Simulation summary

Formula & Symmetry & Case & Theory & Nearest-neighbor distance of Rh at the dislocation core, charge state -1 [angstrom] & q_Löwdin(Rh) at the dislocation core, defect charge q = -1 [e] & Core-centre distance of the minimum-energy site, charge -1 [angstrom] & Voronoi excess volume, before segregation, of its most favourable core site at charge -1 [%] \\
\hline
elemental silicon & #227 & Rh on Si's site at the 30° Shockley partial, Burgers vector 1/6⟨112⟩, line along ⟨110⟩, glide plane (111), core structure: glide set, with its core atoms paired along the line, one defect per 15.4 Å of line & DFT-r2SCAN & 2.28 & 0.18 & 0.7 & 1.9 \\